gas-phase protolysis Hf(N(CH3)2)3Cp + N2H4 → Hf(N(CH3)2)2(NH2NH)Cp + HN(CH3)2
functional: ωB97X-D3(BJ)
Hf-N distance (reacting bond in the first reactant): 2.05 Å
Hf-N Mayer bond order (reacting bond in the first reactant): 1.04
Hirshfeld charge on the Hf in the first reactant: 0.63 e
H-N distance (reacting bond in the second reactant): 1.02 Å
H-N Mayer bond order (reacting bond in the second reactant): 0.99